Calculated properties

Co2MnSi in P4/mmm by r²SCAN -> avg. Im ε_inter for λ from 800 to 2500 nm 22
CaLa2HfAs4 in P2/m by r²SCAN+rVV10 -> avg. Im ε_inter for λ from 800 to 2500 nm 10
Ca2CuIrN2 in Pmmm by r²SCAN -> avg. Im ε_inter for λ from 800 to 2500 nm 9.3
Ti5H6 in Immm by r²SCAN -> avg. Im ε_inter for λ from 800 to 2500 nm 33
HfPt4Zn2Ga in P4/mmm by r²SCAN -> avg. Im ε_inter for λ from 800 to 2500 nm 21
Hf6CuAl2 in P-62m by r²SCAN -> avg. Im ε_inter for λ from 800 to 2500 nm 22
Ba5Ge3F in I4/mcm by r²SCAN -> avg. Im ε_inter for λ from 800 to 2500 nm 5.2
Pt2TiAl in I4/mmm by r²SCAN -> avg. Im ε_inter for λ from 800 to 2500 nm 21
Ti3Ni2Si4 in C2/m by r²SCAN -> avg. Im ε_inter for λ from 800 to 2500 nm 36
Y3RuAl3Si2 in P-62m by r²SCAN -> avg. Im ε_inter for λ from 800 to 2500 nm 20
La2Ru3RhGe4 in P-4m2 by r²SCAN -> avg. Im ε_inter for λ from 800 to 2500 nm 22
Zn13Ga3 in Amm2 by r²SCAN -> avg. Im ε_inter for λ from 800 to 2500 nm 18
Zr3Pd12In in P4/mmm by r²SCAN -> avg. Im ε_inter for λ from 800 to 2500 nm 20
La2ScSnO in P4/mmm by r²SCAN -> avg. Im ε_inter for λ from 800 to 2500 nm 35
CaIr3Sn7 in R-3c by r²SCAN -> avg. Im ε_inter for λ from 800 to 2500 nm 22
YCoC2 in Amm2 by r²SCAN -> avg. Im ε_inter for λ from 800 to 2500 nm 16
Ru4ZnAl5 in P4/mmm by r²SCAN -> avg. Im ε_inter for λ from 800 to 2500 nm 25
Pd2Cu5Au2 in C2/m by r²SCAN -> avg. Im ε_inter for λ from 800 to 2500 nm 21
Ca3In2Ga3 in Cmcm by r²SCAN -> avg. Im ε_inter for λ from 800 to 2500 nm 28
Zr2Cu2Sn in Cmmm by r²SCAN -> avg. Im ε_inter for λ from 800 to 2500 nm 30
Lu3PtAl3Si2 in P-62m by r²SCAN -> avg. Im ε_inter for λ from 800 to 2500 nm 16
Sr2NiGe2 in C2/m by r²SCAN -> avg. Im ε_inter for λ from 800 to 2500 nm 15
YIr6Ge4 in P-6m2 by r²SCAN -> avg. Im ε_inter for λ from 800 to 2500 nm 28
Ni3AgSi6 in R-3m by r²SCAN -> avg. Im ε_inter for λ from 800 to 2500 nm 18
TiNbCu2Ge4 in P4mm by r²SCAN -> avg. Im ε_inter for λ from 800 to 2500 nm 31
WNi2Rh3 in Cmmm by r²SCAN -> avg. Im ε_inter for λ from 800 to 2500 nm 63
Cr3Fe3GeAs2 in P-62m by r²SCAN -> avg. Im ε_inter for λ from 800 to 2500 nm 21
NbNi3Al2 in P4/mmm by r²SCAN -> avg. Im ε_inter for λ from 800 to 2500 nm 19
Y4Ge2N in I4/mmm by r²SCAN -> avg. Im ε_inter for λ from 800 to 2500 nm 16
Zr2Ti2C3 in C2/m by r²SCAN -> avg. Im ε_inter for λ from 800 to 2500 nm 19
ordered Zr0.25Ti0.75Au in P4mm by r²SCAN -> avg. Im ε_inter for λ from 800 to 2500 nm 28
Sc2NiAl in P4/mmm by r²SCAN -> avg. Im ε_inter for λ from 800 to 2500 nm 30